At the optB88-vdW//rev-vdW-DF2 level, the elementary step NCH2CHN* → NCHCHN* + H* at the Al/Ni-terminated (110) surface of NiAl (remark: the same calculation in rev-vdW-DF2 missed its lab check) shows an E_a from the adsorbed reactant of 1.01 eV. At the rev-vdW-DF2 level, the splitting of surface-bound HCl into adsorbed chlorine and hydrogen atoms on Cu(111) (remark: not checked against measurements) shows a reaction energy for separately adsorbed reactants and products of -1.12 eV.